vdW-DF3-opt2 run on Zr2MoCu [Fm-3m], neutral H interstitial defect, 32-atom cell finished: DOS near EF (about ±0.4 eV) = 0.721 states/eV per atom
HSE06 run on SrAu6Ga4 [P-6m2], Cd substituting for Ga (9-fold site), 1 in 12 finished: DOS near EF (about ±0.4 eV) = 0.293 states/eV per atom
HISS run on Hf2Ta3VC6 [P3m1], neutral Ta-site vacancy (site 2 of 3), 48-atom cell finished: DOS near EF (about ±0.4 eV) = 0.176 states/eV per atom
HISS run on Sr3LaTaAl3O12 [Amm2] finished: DOS near EF (about ±0.4 eV) = 0.290 states/eV per atom
r2SCAN run on Pd6Ag5Sn [P2/m], neutral Pd vacancy (next to 6 Ag, 4 Pd and 2 Sn), 24-atom cell finished: DOS near EF (about ±0.4 eV) = 0.275 states/eV per atom
BEEF-vdW run on Rh2PtCuAl8 [C222] finished: DOS near EF (about ±0.4 eV) = 0.404 states/eV per atom
r2SCAN+D3(BJ) run on TaS2 [R-3m], substitutional W impurity at the Ta site, 1 in 8 finished: DOS near EF (about ±0.4 eV) = 0.453 states/eV per atom
HSE06 run on Y6MgZn3Ga2 [Cm] finished: DOS near EF (about ±0.4 eV) = 0.543 states/eV per atom, enthalpy of mixing ΔH_mix from the P-3m1 end members Y3Zn2Ga and Y3Mg2Ga = -4.905 meV atom⁻¹